Calculated properties

1. [Ga(C6H4O2)(H2O)4]+ in water, octahedral, singlet, ligand bound by 2 phenolic O; ligand, in any protonation state: catecholate: B3LYP-D4/C-PCM with no outer waters bond length from Ga to the ligand's phenolic O 1.909 Å, shortest bond length from Ga to water 2.030 Å, longest bond length from Ga to water 2.090 Å
2. [Ga(C6H5O)(H2O)5]²⁺(aq), octahedral, singlet, ligand bound by 1 phenolic O; ligand, in any protonation state: phenolate: B3LYP-D4/C-PCM with no outer waters bond length from Ga to the ligand's phenolic O 1.863 Å, shortest bond length from Ga to water 2.023 Å, longest bond length from Ga to water 2.045 Å